Calculated properties

According to r²SCAN + SOC, free holes in pyrargyrite Ag3SbS3 (space group R3c, #161) (remark: The undoped crystal's own electrons and holes change the coefficient by 10 μV/K or more up to 10¹⁸ per cm³ at 900 K, and the second set's often at heavier doping and lower temperature too. Those values hang on the gap, and on giving electrons and holes the same relaxation time. r2SCAN usually makes a gap too narrow. HSE06 gives these bands a gap of 1.44 eV) has a thermopower at 900 K for a doping level of 1e+18 cm⁻³ of 487 μV/K, a thermopower at 900 K for a doping level of 1e+19 cm⁻³ of 352 μV/K and a thermopower at 900 K for a doping level of 1e+20 cm⁻³ of 170 μV/K.

According to r²SCAN + SOC, free holes in CdC5ONH5Cl2 (space group C2/c, #15) has a thermopower at 900 K for a doping level of 1e+18 cm⁻³ of 755 μV/K, a thermopower at 900 K for a doping level of 1e+19 cm⁻³ of 556 μV/K, a thermopower at 900 K for a doping level of 1e+20 cm⁻³ of 357 μV/K and a thermopower at 900 K for a doping level of 1e+21 cm⁻³ of 148 μV/K.

According to HSE06 + SOC, CB electrons in Cu2CdO4 (space group I4_1/a, #88) has a thermopower at 900 K for a doping level of 1e+18 cm⁻³ of -703 μV/K, a thermopower at 900 K for a doping level of 1e+19 cm⁻³ of -505 μV/K, a thermopower at 900 K for a doping level of 1e+20 cm⁻³ of -308 μV/K and a thermopower at 900 K for a doping level of 1e+21 cm⁻³ of -127 μV/K.

According to r²SCAN + SOC, free holes in Cu2BeSiTe4 (space group I-42m, #121) (remark: The undoped crystal's own electrons and holes change the coefficient by 10 μV/K or more up to 10¹⁸ per cm³ at 300 K, up to 10¹⁹ at 600 K and up to 10²⁰ at 900 K, and the second set's often at heavier doping and lower temperature too. Those values, of which some even have their sign reversed, hang on the gap, and on giving electrons and holes the same relaxation time. r2SCAN usually makes a gap too narrow. HSE06 gives these bands a gap of 0.64 eV) has a thermopower at 900 K for a doping level of 1e+18 cm⁻³ of -14 μV/K, a thermopower at 900 K for a doping level of 1e+19 cm⁻³ of 58 μV/K, a thermopower at 900 K for a doping level of 1e+20 cm⁻³ of 204 μV/K and a thermopower at 900 K for a doping level of 1e+21 cm⁻³ of 102 μV/K.

According to HSE06 + SOC, free holes in CuPt-ordered InGaP2 (space group R3m, #160) has a thermopower at 900 K for a doping level of 1e+18 cm⁻³ of 650 μV/K, a thermopower at 900 K for a doping level of 1e+19 cm⁻³ of 452 μV/K, a thermopower at 900 K for a doping level of 1e+20 cm⁻³ of 263 μV/K and a thermopower at 900 K for a doping level of 1e+21 cm⁻³ of 112 μV/K.

According to HSE06 + SOC, free holes in CaSn(BO3)2 (space group R-3, #148) has a thermopower at 900 K for a doping level of 1e+18 cm⁻³ of 866 μV/K, a thermopower at 900 K for a doping level of 1e+19 cm⁻³ of 668 μV/K, a thermopower at 900 K for a doping level of 1e+20 cm⁻³ of 470 μV/K and a thermopower at 900 K for a doping level of 1e+21 cm⁻³ of 272 μV/K.

At the r²SCAN + SOC level, free holes in AgCuO2 (space group C2/m, #12) (remark: The undoped crystal's own electrons and holes change the coefficient by 10 μV/K or more up to 10²⁰ per cm³ at 300 K, up to 10²¹ at 600 K and up to 10²¹ at 900 K, and the second set's often at heavier doping and lower temperature too. Those values, of which some even have their sign reversed, hang on the overlap, and on giving electrons and holes the same relaxation time. r2SCAN can close a real gap. HSE06 gives these bands a gap of 0.83 eV) shows a thermopower at 900 K for a doping level of 1e+18 cm⁻³ of -21 μV/K, a thermopower at 900 K for a doping level of 1e+19 cm⁻³ of -20 μV/K, a thermopower at 900 K for a doping level of 1e+20 cm⁻³ of -13 μV/K and a thermopower at 900 K for a doping level of 1e+21 cm⁻³ of 48 μV/K.

At the r²SCAN + SOC level, holes in KSn(SO4)F (space group P-1) shows a thermopower at 900 K for a doping level of 1e+18 cm⁻³ of 696 μV/K, a thermopower at 900 K for a doping level of 1e+19 cm⁻³ of 498 μV/K, a thermopower at 900 K for a doping level of 1e+20 cm⁻³ of 302 μV/K and a thermopower at 900 K for a doping level of 1e+21 cm⁻³ of 120 μV/K.

At the HSE06 + SOC level, holes in CdC2O4·3H2O (space group P-1) (remark: The holes are so heavy that they may hop rather than move in bands, which the calculation assumes) shows a thermopower at 900 K for a doping level of 1e+18 cm⁻³ of 830 μV/K, a thermopower at 900 K for a doping level of 1e+19 cm⁻³ of 632 μV/K, a thermopower at 900 K for a doping level of 1e+20 cm⁻³ of 434 μV/K and a thermopower at 900 K for a doping level of 1e+21 cm⁻³ of 235 μV/K.

At the HSE06 + SOC level, free holes in Ag3Ga3SiSe8 (space group P-4, #81) shows a thermopower at 900 K for a doping level of 1e+18 cm⁻³ of 720 μV/K, a thermopower at 900 K for a doping level of 1e+19 cm⁻³ of 522 μV/K, a thermopower at 900 K for a doping level of 1e+20 cm⁻³ of 324 μV/K and a thermopower at 900 K for a doping level of 1e+21 cm⁻³ of 132 μV/K.

At the r²SCAN + SOC level, CB electrons in LiN3 (space group C2/m, #12) shows a thermopower at 900 K for a doping level of 1e+18 cm⁻³ of -800 μV/K, a thermopower at 900 K for a doping level of 1e+19 cm⁻³ of -602 μV/K, a thermopower at 900 K for a doping level of 1e+20 cm⁻³ of -406 μV/K and a thermopower at 900 K for a doping level of 1e+21 cm⁻³ of -224 μV/K.

At the r²SCAN + SOC level, holes in In2SeS2 (space group P-3m1) (remark: The undoped crystal's own electrons and holes change the coefficient by 10 μV/K or more up to 10¹⁸ per cm³ at 600 K and up to 10²⁰ at 900 K, and the second set's often at heavier doping and lower temperature too. Those values, of which some even have their sign reversed, hang on the gap, and on giving electrons and holes the same relaxation time. r2SCAN usually makes a gap too narrow. HSE06 gives these bands a gap of 1.02 eV) shows a thermopower at 900 K for a doping level of 1e+18 cm⁻³ of -207 μV/K, a thermopower at 900 K for a doping level of 1e+19 cm⁻³ of 161 μV/K, a thermopower at 900 K for a doping level of 1e+20 cm⁻³ of 411 μV/K and a thermopower at 900 K for a doping level of 1e+21 cm⁻³ of 229 μV/K.

At the r²SCAN + SOC level, CB electrons in weberite-type Ag2Te2O7 (remark: The undoped crystal's own electrons and holes change the coefficient by 10 μV/K or more up to 10²⁰ per cm³ at 300 K, up to 10²⁰ at 600 K and up to 10²⁰ at 900 K, and the second set's often at heavier doping and lower temperature too. Those values hang on the overlap, and on giving electrons and holes the same relaxation time. r2SCAN can close a real gap. HSE06 gives these bands a gap of 0.65 eV) shows a thermopower at 900 K for a doping level of 1e+18 cm⁻³ of -88 μV/K, a thermopower at 900 K for a doping level of 1e+19 cm⁻³ of -87 μV/K, a thermopower at 900 K for a doping level of 1e+20 cm⁻³ of -87 μV/K and a thermopower at 900 K for a doping level of 1e+21 cm⁻³ of -54 μV/K.

According to r²SCAN + SOC, free holes in AgMg2InTe4 (space group I-42m, #121) has a thermopower at 900 K for a doping level of 1e+18 cm⁻³ of 670 μV/K, a thermopower at 900 K for a doping level of 1e+19 cm⁻³ of 472 μV/K, a thermopower at 900 K for a doping level of 1e+20 cm⁻³ of 279 μV/K and a thermopower at 900 K for a doping level of 1e+21 cm⁻³ of 115 μV/K.

According to r²SCAN + SOC, CB electrons in Ta2PtSe7 (space group C2/m, #12) (remark: The undoped crystal's own electrons and holes change the coefficient by 10 μV/K or more up to 10²⁰ per cm³ at 300 K, up to 10²¹ at 600 K and up to 10²¹ at 900 K, and the second set's often at heavier doping and lower temperature too. Those values hang on the overlap, and on giving electrons and holes the same relaxation time. r2SCAN can close a real gap. HSE06 gives these bands no gap) has a thermopower at 900 K for a doping level of 1e+18 cm⁻³ of -11 μV/K, a thermopower at 900 K for a doping level of 1e+19 cm⁻³ of -11 μV/K, a thermopower at 900 K for a doping level of 1e+20 cm⁻³ of -15 μV/K and a thermopower at 900 K for a doping level of 1e+21 cm⁻³ of -40 μV/K.

According to r²SCAN + SOC, CB electrons in NaBaPdH3 (space group P6_3/mmc, #194) has a thermopower at 900 K for a doping level of 1e+18 cm⁻³ of -763 μV/K, a thermopower at 900 K for a doping level of 1e+19 cm⁻³ of -565 μV/K, a thermopower at 900 K for a doping level of 1e+20 cm⁻³ of -367 μV/K and a thermopower at 900 K for a doping level of 1e+21 cm⁻³ of -176 μV/K.

At the HSE06 + SOC level, electrons in WMo3Te2Se6 (space group P3m1) shows a thermopower at 900 K for a doping level of 1e+18 cm⁻³ of -323 μV/K, a thermopower at 900 K for a doping level of 1e+19 cm⁻³ of -457 μV/K, a thermopower at 900 K for a doping level of 1e+20 cm⁻³ of -280 μV/K and a thermopower at 900 K for a doping level of 1e+21 cm⁻³ of -126 μV/K.

According to r²SCAN + SOC, holes in Mg2Sn2As3P (space group C2) has a thermopower at 900 K for a doping level of 1e+18 cm⁻³ of 679 μV/K, a thermopower at 900 K for a doping level of 1e+19 cm⁻³ of 484 μV/K, a thermopower at 900 K for a doping level of 1e+20 cm⁻³ of 294 μV/K and a thermopower at 900 K for a doping level of 1e+21 cm⁻³ of 136 μV/K.

According to r²SCAN + SOC, CB electrons in Li2TiF6 (space group P4_2/mnm, #136) (remark: The electrons are so heavy that they may hop rather than move in bands, which the calculation assumes) has a thermopower at 900 K for a doping level of 1e+18 cm⁻³ of -945 μV/K, a thermopower at 900 K for a doping level of 1e+19 cm⁻³ of -746 μV/K, a thermopower at 900 K for a doping level of 1e+20 cm⁻³ of -548 μV/K and a thermopower at 900 K for a doping level of 1e+21 cm⁻³ of -349 μV/K.

At the HSE06 + SOC level, CB electrons in rhombohedral BaBiO3 (space group R-3, #148) shows a thermopower at 900 K for a doping level of 1e+18 cm⁻³ of -194 μV/K, a thermopower at 900 K for a doping level of 1e+19 cm⁻³ of -332 μV/K, a thermopower at 900 K for a doping level of 1e+20 cm⁻³ of -187 μV/K and a thermopower at 900 K for a doping level of 1e+21 cm⁻³ of -64 μV/K.

At the r²SCAN + SOC level, CB electrons in BiOS (space group I4/mmm, #139) (remark: The undoped crystal's own electrons and holes change the coefficient by 10 μV/K or more up to 10¹⁸ per cm³ at 600 K and up to 10¹⁹ at 900 K, and the second set's often at heavier doping and lower temperature too. Those values hang on the gap, and on giving electrons and holes the same relaxation time. r2SCAN usually makes a gap too narrow. HSE06 gives these bands a gap of 0.92 eV) shows a thermopower at 900 K for a doping level of 1e+18 cm⁻³ of -40 μV/K, a thermopower at 900 K for a doping level of 1e+19 cm⁻³ of -165 μV/K and a thermopower at 900 K for a doping level of 1e+20 cm⁻³ of -149 μV/K.

At the r²SCAN + SOC level, free holes in CsAuF4 (space group Immm, #71) shows a thermopower at 900 K for a doping level of 1e+18 cm⁻³ of 778 μV/K, a thermopower at 900 K for a doping level of 1e+19 cm⁻³ of 580 μV/K, a thermopower at 900 K for a doping level of 1e+20 cm⁻³ of 381 μV/K and a thermopower at 900 K for a doping level of 1e+21 cm⁻³ of 180 μV/K.

According to HSE06 + SOC, CB electrons in SiTeS (space group P2_1/c, #14) has a thermopower at 900 K for a doping level of 1e+18 cm⁻³ of -706 μV/K, a thermopower at 900 K for a doping level of 1e+19 cm⁻³ of -508 μV/K, a thermopower at 900 K for a doping level of 1e+20 cm⁻³ of -311 μV/K and a thermopower at 900 K for a doping level of 1e+21 cm⁻³ of -128 μV/K.

At the HSE06 + SOC level, free holes in NaLiY2F8 (space group Cmcm, #63) shows a thermopower at 900 K for a doping level of 1e+18 cm⁻³ of 869 μV/K, a thermopower at 900 K for a doping level of 1e+19 cm⁻³ of 671 μV/K, a thermopower at 900 K for a doping level of 1e+20 cm⁻³ of 473 μV/K and a thermopower at 900 K for a doping level of 1e+21 cm⁻³ of 278 μV/K.

According to r²SCAN + SOC, free holes in SrWN3 (space group P1, #1) (remark: The undoped crystal's own electrons and holes change the coefficient by 10 μV/K or more up to 10¹⁸ per cm³ at 900 K, and the second set's often at heavier doping and lower temperature too. Those values hang on the gap, and on giving electrons and holes the same relaxation time. r2SCAN usually makes a gap too narrow. HSE06 gives these bands a gap of 1.92 eV) has a thermopower at 900 K for a doping level of 1e+18 cm⁻³ of 595 μV/K, a thermopower at 900 K for a doping level of 1e+19 cm⁻³ of 577 μV/K, a thermopower at 900 K for a doping level of 1e+20 cm⁻³ of 381 μV/K and a thermopower at 900 K for a doping level of 1e+21 cm⁻³ of 182 μV/K.

According to HSE06 + SOC, CB electrons in In3AlO6 (space group R-3, #148) has a thermopower at 900 K for a doping level of 1e+18 cm⁻³ of -464 μV/K, a thermopower at 900 K for a doping level of 1e+19 cm⁻³ of -270 μV/K and a thermopower at 900 K for a doping level of 1e+20 cm⁻³ of -105 μV/K.

According to HSE06 + SOC, electrons in Ca4MgS5 (space group Immm) has a thermopower at 900 K for a doping level of 1e+18 cm⁻³ of -641 μV/K, a thermopower at 900 K for a doping level of 1e+19 cm⁻³ of -444 μV/K, a thermopower at 900 K for a doping level of 1e+20 cm⁻³ of -250 μV/K and a thermopower at 900 K for a doping level of 1e+21 cm⁻³ of -90 μV/K.

At the r²SCAN + SOC level, CB electrons in GaVO4 (space group I-4, #82) shows a thermopower at 900 K for a doping level of 1e+18 cm⁻³ of -739 μV/K, a thermopower at 900 K for a doping level of 1e+19 cm⁻³ of -541 μV/K, a thermopower at 900 K for a doping level of 1e+20 cm⁻³ of -344 μV/K and a thermopower at 900 K for a doping level of 1e+21 cm⁻³ of -159 μV/K.

At the HSE06 + SOC level, holes in KYW2O8 (space group C2/c) (remark: The holes are so heavy that they may hop rather than move in bands, which the calculation assumes) shows a thermopower at 900 K for a doping level of 1e+18 cm⁻³ of 839 μV/K, a thermopower at 900 K for a doping level of 1e+19 cm⁻³ of 641 μV/K, a thermopower at 900 K for a doping level of 1e+20 cm⁻³ of 443 μV/K and a thermopower at 900 K for a doping level of 1e+21 cm⁻³ of 246 μV/K.

According to r²SCAN + SOC, holes in SnTeSe4 (space group P2/m) (remark: The undoped crystal's own electrons and holes change the coefficient by 10 μV/K or more up to 10²⁰ per cm³ at 300 K, up to 10²⁰ at 600 K and up to 10²¹ at 900 K, and the second set's often at heavier doping and lower temperature too. Those values hang on the overlap, and on giving electrons and holes the same relaxation time. r2SCAN can close a real gap. HSE06 gives these bands a gap of 0.22 eV) has a thermopower at 900 K for a doping level of 1e+18 cm⁻³ of 39 μV/K, a thermopower at 900 K for a doping level of 1e+19 cm⁻³ of 47 μV/K, a thermopower at 900 K for a doping level of 1e+20 cm⁻³ of 109 μV/K and a thermopower at 900 K for a doping level of 1e+21 cm⁻³ of 138 μV/K.

At the HSE06 + SOC level, free holes in CaZnOSe (space group P6_3mc, #186) shows a thermopower at 900 K for a doping level of 1e+18 cm⁻³ of 634 μV/K, a thermopower at 900 K for a doping level of 1e+19 cm⁻³ of 437 μV/K, a thermopower at 900 K for a doping level of 1e+20 cm⁻³ of 251 μV/K and a thermopower at 900 K for a doping level of 1e+21 cm⁻³ of 115 μV/K.

According to HSE06 + SOC, CB electrons in ZnAl2GeN4 (space group I-42m, #121) has a thermopower at 900 K for a doping level of 1e+18 cm⁻³ of -482 μV/K, a thermopower at 900 K for a doping level of 1e+19 cm⁻³ of -288 μV/K and a thermopower at 900 K for a doping level of 1e+20 cm⁻³ of -124 μV/K.